First-principles data

* K₂CaMgF₆ [Fm3̄m]: r2SCAN (remark: doubtful: the cell and its end members may not have kept one structure) formation energy referenced to the Pm3̄m phases of KMgF₃ and KCaF₃ -6.471 meV atom⁻¹